Ru$_{2}$GaP (P4/mmm) was studied in r2SCAN meta-GGA, where its interband ε2 (3 eV) equals 24 and its interband ε2 (5 eV) equals 7.6.

TiTaV4 (F-43m) was studied in r2SCAN meta-GGA, where its interband ε2 (3 eV) equals 17 and its interband ε2 (5 eV) equals 11.

ScTi$_{4}$N$_{5}$ (Immm) was studied in r2SCAN meta-GGA, where its interband ε2 (0.5 eV) equals 51, its interband ε2 (0.75 eV) equals 34, its interband ε2 (1 eV) equals 14, its interband ε2 (1.25 eV) equals 6.7, its interband ε2 (1.5 eV) equals 3.9 and its interband ε2 (2 eV) equals 2.2.

Nb$_{4}$Pd (C2/m) was studied in r2SCAN meta-GGA, where its interband ε2 (3 eV) equals 19 and its interband ε2 (5 eV) equals 13.

La$_{2}$YAu$_{2}$Zn$_{2}$Si$_{4}$ (Immm) was studied in r2SCAN meta-GGA, where its interband ε2 (3 eV) equals 15 and its interband ε2 (5 eV) equals 8.8.

Within r2SCAN meta-GGA, SrLa2Ag6 (P6/mmm) is found to have an interband ε2 (0.5 eV) of 60, an interband ε2 (0.75 eV) of 41, an interband ε2 (1 eV) of 36, an interband ε2 (1.25 eV) of 28, an interband ε2 (1.5 eV) of 16 and an interband ε2 (2 eV) of 9.6.

Sr$_{3}$Bi$_{4}$ (Cmcm) was studied in r2SCAN+rVV10, where its interband ε2 (3 eV) equals 12 and its interband ε2 (5 eV) equals 6.2.

Y$_{3}$Ag$_{3}$Ge$_{2}$Si (P$\bar{6}$2m) was studied in r2SCAN meta-GGA, where its interband ε2 (3 eV) equals 20 and its interband ε2 (5 eV) equals 7.3.